First-principles data

[DFT (r2SCAN)] LiP7 (No. 142): electron band mass = 1.70 m0